{"formula": "amorphous SiO2 surface with 4.1 OH groups per nm²", "case": "band of the Si-C stretch of CH2 bonded to C and Si (mixed with the skeletal bend at Si bonded to C, two Cl and O; one mode per cell) at the reacting site before the step O-H* + O-Si(nPr)Cl2* → (O)2Si(nPr)Cl* + HCl (earlier: Si(nPr)Cl3 binds at O-H and loses Cl as HCl), cell area 1.5 nm²", "xc": "PBEsol", "remark": "not checked against measurements; one small patch, and a learned potential made the glass; rough, from few k-points", "per-cell infrared absorption intensity summed over x and y in the surface plane [km/mol]": 51}